Calculated properties

PBE0-D3(BJ)//ωB97X-D3(BJ) run on polar dissociation of an isolated Mn(NH₂)(CO)₃ molecule to Mn(NH₂)(CO)₂⁻ and CO⁺ by electron impact (remark: not checked against measurements; the double hybrid and the other functionals disagree; a ground state's spin is unsure) finished: E_th (thermochemical, 0 K) = 13.75 eV
CCSD(T)//ωB97X-D3(BJ) run on the gas-phase ion-pair formation e⁻ + Si(OH)(OEt)2 → Si(OH)(OEt)⁺ + OEt⁻ + e⁻ (remark: not checked against measurements) finished: E_th (thermochemical, 0 K) = 9.90 eV
CCSD(T)//ωB97X-D3(BJ) run on gas-phase ion-pair formation e⁻ + MgCl(OSiMe3) → MgCl⁻ + OSiMe3⁺ (rearranged) + e⁻ (remark: not checked against measurements) finished: E_th (thermochemical, 0 K) = 9.53 eV
r2SCAN-D4//ωB97X-D3(BJ) run on gas-phase dissociative ionization e⁻ + PMe2(OiPr) → PMe2 + OiPr⁺ (rearranged) + 2 e⁻ (remark: not checked against measurements) finished: E_th (thermochemical, 0 K) = 9.06 eV
PBE0-D3(BJ)//ωB97X-D3(BJ) run on gas-phase dissociative electron attachment e⁻ + Pt(OH)(hfac) → Pt(OH) + hfac⁻, hfac: hexafluoroacetylacetonato (remark: not checked against measurements) finished: E_th (thermochemical, 0 K) = -0.39 eV
B2GP-PLYP-D3(BJ)//ωB97X-D3(BJ) run on gas-phase dissociative electron attachment e⁻ + Zr(SiH3)(NMe2)3 → Zr(SiH3)(NMe2)2 + NMe2⁻ (remark: not checked against measurements) finished: E_th (thermochemical, 0 K) = 3.70 eV
CCSD(T)//ωB97X-D3(BJ) run on gas-phase dissociative electron attachment e⁻ + HfCp(OH)2 → Hf(OH)2 + Cp⁻ (remark: not checked against measurements) finished: E_th (thermochemical, 0 K) = 2.31 eV
CCSD(T)//ωB97X-D3(BJ) run on the gas-phase dissociative ionization e⁻ + InMe2(SiCl3) → InMe(SiCl3) + CH3⁺ + 2 e⁻ (remark: not checked against measurements) finished: E_th (thermochemical, 0 K) = 12.50 eV